Computed values

GeS2 in P42/nmc was studied in evGW0@r2SCAN, where its lowest photon energy hν with α ≥ 10 μm⁻¹ equals 4.920 eV, its power reflection coefficient at 589 nm equals 16.95 %, its refractive index at 589 nm equals 2.400, its extinction coefficient κ (λ = 589 nm) equals 0.000, its refractive index at 193 nm equals 3.528 and its extinction coefficient κ (λ = 193 nm) equals 1.289. Experiment gives GeS2 (amorphous) a refractive index of 2.2 (at 589 nm). Within SCAN+rVV10, monoclinic TiSnO4 in P2/c (1 + 1 superlattice) is found to have a lowest photon energy hν with α ≥ 10 μm⁻¹ of 3.602 eV, a power reflection coefficient at 589 nm of 17.16 %, a refractive index at 589 nm of 2.414, an extinction coefficient κ (λ = 589 nm) of 0.000, a refractive index at 193 nm of 2.135 and an extinction coefficient κ (λ = 193 nm) of 0.970. orthorhombic GeSeS in Pmmn (4 + 4 superlattice) was studied in GW (G₀W₀@HSE06), where its lowest photon energy hν with α ≥ 10 μm⁻¹ equals 4.115 eV, its power reflection coefficient at 589 nm equals 20.38 %, its refractive index at 589 nm equals 2.644, its extinction coefficient κ (λ = 589 nm) equals 0.056, its refractive index at 193 nm equals 3.082 and its extinction coefficient κ (λ = 193 nm) equals 1.972. Within DD-RSH-CAM, trigonal Pb2H2O2ClBr in P3m1 is found to have a lowest photon energy hν with α ≥ 10 μm⁻¹ of 5.312 eV, a power reflection coefficient at 589 nm of 11.56 %, a refractive index at 589 nm of 2.030, an extinction coefficient κ (λ = 589 nm) of 0.000, a refractive index at 193 nm of 2.326 and an extinction coefficient κ (λ = 193 nm) of 1.225.